{"formula": "zinc blende gallium monoarsenide", "case": "substitutional zirconium impurity at the gallium site, charge 0, spin 1/2, about D2 symmetry, nucleus: As with 4 Ga at 2.44 to 2.46 Å, 6.2 Å from the atom with the most spin, mean of 4 alike", "xc": "HSE06", "remark": "the isotropic part lacks core polarization; in a test radical the isotropic part was over 25% off the all-electron value", "A_iso(⁷⁵As) [MHz]": 7.57, "b(⁷⁵As) (anisotropic hf term, A∥ = a + 2b) [MHz]": 0.63}